DFT results

Within DFT-r2SCAN, Y₂ScN₃ [P3̄m1] is found to have a total magnetic moment per atom of 0.0 Bohr magnetons per atom.

LaTiTaO₆ [P312] was studied in r2SCANh, where its high-frequency relative permittivity equals 4.30, its frequency of the lowest-lying optic mode at the zone centre equals 29 cm-1 and its frequency of the highest optical mode at the Γ point (LO–TO splitting included) equals 771 cm-1.

Na₃C₆S [Pmmn] was studied in a learned potential, harmonic, on a structure that the potential relaxed and DFT didn't, where its minimum optical mode frequency at Γ from a machine-learning force field (MLFF, imaginary modes negative) equals -6 cm-1, its ω_max(Γ) (MLIP, no LO-TO splitting) equals 1487 cm-1, its lowest phonon frequency at cell-doubling wavevectors from a machine-learning potential (negative if imaginary) equals -6 cm-1 and its MLIP maximum phonon frequency equals 1497 cm-1.

Be₁₂SiB₆ [Cm] was studied in DFT-r2SCAN, where its formation energy with respect to competing phases equals 36 meV/atom and its Fermi-level density of states equals 0.10 per eV per atom.

Within DFT-r2SCAN, Zr₄WGe₃ (21̄1̄2) [P3̄1m] is found to have a surface energy σ of 2.0 J m⁻².

Within strained cells' levels (r2SCAN, without spin-orbit coupling), corundum-type In2O3 [R-3c] (temperature: 900, bands: hse06, carriers: electrons, doping: 19) is found to have a deformation potential Ξ of the conduction band of 6.1 eV.

Within DFT-r2SCAN, the (103) surface of MgZn3Se4 [I-42m] is found to have a surface energy σ of 0.6 J m⁻².

Within r2SCAN+rVV10, RhBi₃ [Pnma] is found to have a total magnetic moment per atom of 0.0 Bohr magnetons per atom.

Within r2SCAN+rVV10, Tl₂CaTe₂ [R3̄m] is found to have a formation energy per atom of -0.9 eV/atom.

Within DFT-PBEsol, Na₄Pd₂O [C2/c] is found to have a total magnetic moment per atom of 0.0 Bohr magnetons per atom.

Within Boltzmann equation in r2SCAN, Be3GePN5 [P1] (temperature: 300) is found to have a directionally averaged lattice contribution to the thermal conductivity at room temperature (DFT, r2SCAN) of 67.1 W/mK, a lattice thermal conductivity along the least conductive direction at room temperature (BTE, r2SCAN) of 61.09 W/mK, a κph anisotropy ratio (max/min, 300 K, r2SCAN-BTE) of 1.18, a mean relative phonon linewidth at room temperature (BTE, r2SCAN) of 0.24 % and an off-diagonal fraction κOD/κL at room temperature (BTE, r2SCAN) of 0.14 %.

zinc-blende beryllium selenide (1 1 0) [F4̄3m] was studied in r2SCAN+rVV10, where its IP equals 6.2 eV.

Cs₂ZnPb (1 0 3) [P4₂/m] was studied in DFT-r2SCAN (remark: may be polar), where its surface energy σ equals 0.3 J m⁻².

HgGa₂Se₂ [P3̄m1] was studied in HSE06+D3, where its total magnetic moment per atom equals 0.0 Bohr magnetons per atom.

PdWO4 [Pnma] was studied in r2SCAN+U, where its calculated electronic band gap equals 1.7 eV.

Within DFT-r2SCAN, the (111) surface of TaOsSb3 [P-4c2] is found to have an electron work function of 4.5 eV.

Ca₃Mg₂Cu₂Sb₄ [P3̄m1] (gap: own, wavelength: 589, thickness: 500) was studied in r2SCAN with spin-orbit coupling, by independent particles and with the shift to r2SCAN's gap, at long wavelengths, where its zero-frequency IPA refractive index n(0) including spin–orbit interaction equals 3.45 and its long-wavelength birefringence in the independent-particle approximation with spin-orbit coupling equals 0.172.

Mg₃GeSb₄(BF₄)₄F₁₈ [R3] was studied in r2SCAN+rVV10, where its formation energy per atom equals -3.0 eV/atom.

Within r2SCAN with spin-orbit coupling, WTeSe [P6̄m2] is found to have a r2SCAN spin splitting at the valence band maximum of 323 meV, a conduction-band-edge spin splitting calculated with r²SCAN of 30 meV and a valley splitting Δv of the valence band edge at the r²SCAN level of 323 meV.

Within DFT-r2SCAN, TiTc₂Se [P4/nmm] is found to have a calculated electronic band gap of 0.0 eV.

InGa2Se4 [Cc] was studied in r2SCAN+rVV10, where its formation energy per atom equals -0.7 eV/atom.

beryllium telluride [P6₃mc] was studied in AMSET (r2SCAN's bands fitted to HSE06's, with spin-orbit coupling), where its hole mobility at room temperature (AMSET) equals 476 cm²/(V s), its (S²σ)_max for hole doping (AMSET, T = 300 K) equals 20.5 μW/(cm K²), its S (AMSET, p = 10¹⁹ cm⁻³, T = 300 K) equals 244 uV/K, its maximum p-type thermoelectric figure of merit at room temperature (assumed κL) equals 0.37, its AMSET hole mobility along the second-best axis at room temperature equals 568 cm²/(V s) and its polar optical phonon scattering rate of holes in the pure crystal at room temperature equals 6.4 per ps. Measurements on BeTe (zincblende, F-43m) find a hole mobility of 20 cm²/(V s) (298 K).

K₂(NO₃)(N₃) [Pmn2₁] was studied in DFT-HSE06, where its calculated electronic band gap equals 4.3 eV.

Within DFT-r2SCAN, ScAlTeO₆ [P4₂nm] is found to have a cell volume per atom of 11 A^3/atom.